{"formula": "reaction [V(H2O)6]³⁺ + NH2OH ⇌ [V(NH2OH)(H2O)5]³⁺ + H2O in aqueous solution", "case": "ligand, in any protonation state: hydroxylamine", "xc": "ωB97M-V/SMD//B3LYP-D4 with no outer waters", "remark": "this method missed its lab check; the method's mean absolute error on like measurements is 9.3 log units", "log10 of the stability constant at 25 °C": 8.0, "Δ_rG⦵(25 °C) [kJ/mol]": -45.8}
{"formula": "aqueous-phase conversion of [Ce(H2O)8]³⁺ to [Ce(C2H6O7P2)(H2O)6]⁺ by uptake of C2H6O7P2²⁻ and loss of 2 H2O", "case": "ligand, in any protonation state: 1-hydroxyethane-1,1-diphosphonate", "xc": "r2SCAN-D4/SMD//B3LYP-D4 with 12 explicit outer waters", "remark": "the same calculation in ωB97M-V/SMD missed its lab check; the method's mean absolute error on like measurements is 2.9 log units; Ce's f orbital was held fixed, which can move it by several kJ/mol", "log10 of the stability constant at 25 °C": 9.9}
{"formula": "aqueous-phase conversion of [Y(H2O)8]³⁺ to [Y(C2H6O7P2)(H2O)6]⁺ by uptake of C2H6O7P2²⁻ and loss of 2 H2O", "case": "ligand, in any protonation state: 1-hydroxyethane-1,1-diphosphonate", "xc": "ωB97M-V/SMD//B3LYP-D4 with 12 explicit outer waters", "remark": "this method missed its lab check; the method's mean absolute error on like measurements is 2.5 log units", "log10 of the stability constant at 25 °C": 8.2, "Δ_rG⦵(25 °C) [kJ/mol]": -46.7}
{"formula": "Ag(CH2N5)(H2O)(aq) + CH2N5⁻ = Ag(CH2N5)2⁻ + H2O", "case": "ligand, in any protonation state: 5-aminotetrazolate", "xc": "ωB97M-V/C-PCM//B3LYP-D4 with no outer waters", "remark": "the same calculation in ωB97M-V/SMD missed its lab check", "log10 of the stability constant at 25 °C": 7.8}
{"formula": "anation of [ZnI(H2O)5]⁺ by I⁻ to form [ZnI2(H2O)2] + 3 H2O in aqueous medium", "xc": "ωB97M-V/C-PCM//B3LYP-D4 with no outer waters", "remark": "the same calculation in ωB97M-V/SMD missed its lab check", "log10 of the stability constant at 25 °C": 3.2}
{"formula": "complexation equilibrium [InBr(H2O)5]²⁺ + Br⁻ ⇌ [InBr2(H2O)4]⁺ + H2O in water", "xc": "LC-ωPBE-D3(BJ)/SMD//B3LYP-D4 with no outer waters", "remark": "the same calculation in ωB97M-V/SMD missed its lab check; the method's mean absolute error on like measurements is 10.4 log units", "log10 of the stability constant at 25 °C": 10.8}
{"formula": "ligand substitution [Al(H2O)6]³⁺ + C2H4NO2⁻ → [Al(C2H4NO2)(H2O)4]²⁺ + 2 H2O in water", "case": "ligand, in any protonation state: glycinate", "xc": "PBE0-D3(BJ)/SMD//B3LYP-D4 with 12 explicit outer waters", "remark": "the same calculation in ωB97M-V/SMD missed its lab check; the method's mean absolute error on like measurements is 3.3 log units", "log10 of the stability constant at 25 °C": 9.1}
{"formula": "the aqueous equilibrium [Sr(H2O)9]²⁺ + Br⁻ ⇌ [SrBr(H2O)7]⁺ + 2 H2O", "xc": "ωB97M-V/SMD//B3LYP-D4 with 12 explicit outer waters", "remark": "this method missed its lab check; the method's mean absolute error on like measurements is 2.5 log units", "log10 of the stability constant at 25 °C": -1.4, "Δ_rG⦵(25 °C) [kJ/mol]": 7.9}
{"formula": "[Ag(H2O)4]⁺ + Br⁻ ⇌ [AgBr(H2O)3] + H2O in water", "xc": "PBE0-D3(BJ)/SMD//B3LYP-D4 with 12 explicit outer waters", "remark": "the same calculation in ωB97M-V/SMD missed its lab check; the method's mean absolute error on like measurements is 3.3 log units", "log10 of the stability constant at 25 °C": 4.2}
{"formula": "complexation of [Pt(H2O)4]²⁺ by C10H12N2O8⁴⁻ in aqueous solution, forming [Pt(C10H12N2O8)]²⁻ and releasing 4 H2O", "case": "ligand, in any protonation state: ethylenediaminetetraacetate", "xc": "ωB97M-V/SMD//B3LYP-D4 with 12 explicit outer waters", "remark": "this method missed its lab check; the method's mean absolute error on like measurements is 2.5 log units", "log10 of the stability constant at 25 °C": 35.4, "Δ_rG⦵(25 °C) [kJ/mol]": -201.9}
{"formula": "complex formation in water (SO4²⁻ + [Mn(H2O)6]³⁺ ⇌ [Mn(SO4)(H2O)5]⁺ + H2O)", "case": "ligand, in any protonation state: sulfate", "xc": "PBE0-D3(BJ)/SMD//B3LYP-D4 with no outer waters", "remark": "the same calculation in ωB97M-V/SMD missed its lab check; the method's mean absolute error on like measurements is 10.0 log units", "log10 of the stability constant at 25 °C": 24.3}
{"formula": "aqueous-phase conversion of [Ce(H2O)8]³⁺ to [Ce(C4H4O5)(H2O)6]⁺ by uptake of C4H4O5²⁻ and loss of 2 H2O", "case": "ligand, in any protonation state: L-malate", "xc": "LC-ωPBE-D3(BJ)/SMD//B3LYP-D4 with no outer waters", "remark": "the same calculation in ωB97M-V/SMD missed its lab check; the method's mean absolute error on like measurements is 10.4 log units", "log10 of the stability constant at 25 °C": 13.7}